clean W(110) compared with amorphous TiO2 with an OH density of 4.1 nm⁻², initial uptake of tetrakis(dimethylamido)hafnium after the inhibitor trimethoxy(propyl)silane (100 Pa; a layer with a one-molecule gap in each cell wherever it stays), under 10 Pa of precursor; transition-state theory on rev-vdW-DF2//r2SCAN+rVV10 (no better than guessing on published processes) (remark: this method missed its lab check on sticking probabilities; first steps on ideal surfaces, not a film's selectivity; one patch of a glass that a learned potential made; the limits are for a further step that takes 1 s or no time; this approach missed its lab check on selectivity; uptake on TiO2 is rough); lower limit of log10 of the uptake rate on W(110) over that on TiO2 (150 °C) 0.0; upper limit of log10 of the uptake rate on W(110) over that on TiO2 (150 °C) 3.0